Formula; System; Method; Remark; Result
SiO₂(101) (α-cristobalite, 4.9 single silanols/nm²); "band of the skeletal bend at N bonded to two C and Sn (mixed with the Sn-N stretch of N bonded to two C and Sn; skeletal bend at Sn bonded to three N and O; one mode per cell) at the reacting site after the step O-SiMe3* + Sn(NMe2)4 → O-Sn(NMe2)3* + SiMe3(NMe2) (earlier: SiMe3(NMe2) binds at O-H and loses NMe2 as HNMe2), 1.6 nm² cell"; DFT (PBEsol); "not checked against measurements; the product may have lower forms; rough, from few k-points"; infrared intensity (per cell, summed over both in-plane directions) 2.0 km/mol
clean amorphous InGaZnO₄ surface; band of the umbrella of CH3 bonded to Ga (one mode per cell) at the reacting site before the step AlMe2* → AlMe* + Me* (earlier: AlMe3 monomer dissociates at its bond to Me), 1.2 nm² cell; DFT (PBEsol); "not checked against measurements; one small patch, and a learned potential made the glass; rough, from few k-points"; infrared intensity (per cell, summed over both in-plane directions) 0.0 km/mol
otherwise H-terminated Si(110); band of the symmetric Si-H stretch of SiH3 bonded to Si (one mode per cell) at the reacting site before the step SiH3* → SiH* + H2(g) (at two bonded surface atoms (Si-SiH3 and Si-H)), 1.3 nm² cell; r²SCAN+rVV10; not checked against measurements; infrared intensity (per cell, field normal to the surface) 28 km/mol
bare Ru(0001); band of the umbrella of CH3 bonded to three Ru (one mode per cell) at the reacting site after the step SiMe3* → SiMe2* + Me* (earlier: SiMe3(NMe2) dissociates at its bond to NMe2), 1.0 nm² cell; rev-vdW-DF2; "not checked against measurements; the product may have lower forms"; infrared intensity (per cell, field normal to the surface) 7.5 km/mol
β-Si₃N₄(0001) with 6.0 OH/nm² and 6.0 NH/nm²; band of the symmetric N-C stretch of CH3 bonded to N (3 modes per cell) at the reacting site after the step O-H* + Hf(NMe2)4 → O-Hf(NMe2)3* + HNMe2, 1.5 nm² cell; DFT (PBEsol); "not checked against measurements; the product may have lower forms"; infrared intensity (per cell, field normal to the surface) 200 km/mol
(1̄11) facet of monoclinic HfO₂ hydroxylated to 2.3 terminal and 2.3 bridging OH sites per nm²; "band of the O-H stretch of hydrogen-bonded OH bonded to two Hf (the higher in wavenumber of 2 such; one mode per cell) at the reacting site after the step O-H* + MoF6 → O-MoF5* + HF, 1.3 nm² cell"; rev-vdW-DF2; "not checked against measurements; other bonds also changed, which the equation doesn't show; the product may have lower forms"; infrared intensity (per cell, field normal to the surface) 68 km/mol